First-principles data

compound & symmetry & method & remark & calculated bandgap [eV] & experimental value \\
\hline
chrysoberyl (BeAl2O4) & - & PBE0 & - & 9.13 & band gap = 9.0 eV (chrysoberyl, single crystal) \\
rock-salt CdS & Fm-3m & HSE06 with spin-orbit coupling & - & 1.23 & CdS (phase not stated): band gap = 2.4 eV (direct, bulk) \\
LaPtAl & Pnma & HSE06 & - & 0.00 & - \\
Dy2Ga5Ge7 & P1 & r2SCAN & 4f levels left out & 0.00 & - \\
LiAg2O2 & P2/m & r2SCAN & - & 0.55 & - \\
BaBe(BF4)F3 & R3m & HSE06 & - & 9.38 & - \\
Ba2Cr2N5 & I213 & r2SCAN & - & 0.00 & - \\
RbAlSiS4 & I-4 & r2SCAN & - & 4.10 & - \\
HfSnO3 & Pnma & r2SCAN & - & 2.77 & - \\
Gd2WO6 & Ccce & r2SCAN & - & 3.34 & - \\
Lu3Ni2PdIn3 & P-62m & r2SCAN & - & 0.00 & - \\
Li5VO4F & Cm & r2SCAN & - & 0.89 & - \\
Rb3KAu2Sb2 & Pm & HSE06 & - & 1.58 & - \\
Zn2Mn2TeO8 & C2/m & r2SCAN & - & 1.12 & - \\
Li4Sr3Si2N6 & C2/m & HSE06 & - & 3.09 & - \\
NaLaTc2O6 & R32 & HSE06 & - & 2.63 & - \\
Sc2FeIr5B2 & P4/mbm & r2SCAN & - & 0.00 & - \\
Cs2MnVBr6 & Fm-3m & PBE & - & 0.68 & - \\
CsSbAsF7 & P21 & HSE06 & - & 5.83 & - \\
KMnO2 & P21/m & r2SCAN+rVV10 & - & 2.21 & - \\
BaMgSbF & P4/nmm & HSE06 & - & 1.75 & - \\
Ba2SrMoO6 & P21/c & HSE06 & - & 3.60 & - \\
PdRuO4 & Cmmm & r2SCAN & - & 0.00 & - \\
KOsO2(OH)2 & P21 & r2SCAN & - & 0.31 & - \\